Simulation summary

Calculations on FeMoO4 (I41md) with r2SCAN+U yield an average volume per atom of 11 Å³/atom.

Calculations on AlPO4 (Cmcm) with HSE06 yield a theoretical bandgap of 7.3 eV. Experimentally, AlPO4 (phase not stated) has an optical gap of 8.1 eV.

Calculations on Ca$_{2}$MgH$_{4}$Te (P4/mmm, #123) with r²SCAN yield a theoretical bandgap of 0.2 eV.

Calculations on Bi$_{2}$Sn$_{2}$Te$_{2}$S$_{3}$ (P-3m1, #164) with r2SCAN+rVV10 yield a theoretical lowest direct bandgap of 0.22 eV.

With r2SCAN+rVV10, we obtain for Cr$_{2}$GeS$_{4}$ (P2/m, #10) a formation enthalpy of -0.8 eV per atom.

With HSE06, we obtain for PbBiO(AsO$_{4}$) (C2/m, #12) a theoretical bandgap of 3.8 eV.

Calculations on Ti$_{2}$RePd (Fm-3m, #225) with PBE yield a formation enthalpy of -0.5 eV per atom.

Calculations on Nb$_{7}$Sn (Im-3m, #229) with PBE yield a net magnetization of 0.0 μB per atom.